Simulation summary

Si32C16O48H32 model of organosilicate glass (SiCOH) in which one bridge in four is CH2, one He atom, energetically preferred site in one glass model, centered 2.93 Å from the nearest atom of the unperturbed network, closest approach He–H at 2.93 Å, guest at rest by r2SCAN+rVV10 (remark: the glass is a bond-switching model) → highest harmonic vibrational wavenumber of the guest in the rigid glass 90 cm^-1